Computed values

rhodium aluminide [Pm-3m], Ca diffusion by exchange with a vacancy, substitutional on the Rh site, paired with V_Rh | DFT-r2SCAN | QB(Ca, TS) from Bader charge analysis: 1.10 e | m_Ca at the TS: 0 μ_B | saddle-point relaxation volume: 16.7 Å³ | nearest calcium-aluminum distance at the transition state: 2.71 Å | nearest calcium-rhodium distance at the transition state: 2.94 Å
divanadium nitride [P-31m], Ca diffusion by exchange with a vacancy, on the V sublattice, in a pair with one V vacancy | DFT-r2SCAN | QB(Ca, TS) from Bader charge analysis: 1.17 e | m_Ca at the TS: 0 μ_B | saddle-point relaxation volume: 6.9 Å³ | nearest calcium-nitrogen distance at the transition state: 2.16 Å | nearest calcium-vanadium distance at the transition state: 2.80 Å
monoclinic HfO2 [P21/c], Ca on Hf's site next to S on O's site, charge -2, on the O site with 3 Hf at 2.04 to 2.14 Å, atom: Ca with 6 O at 2.20 to 2.43 Å and 1 S at 2.70 Å, part of the defect | DFT-r2SCAN | ground-state Bader charge of Ca: 1.55 e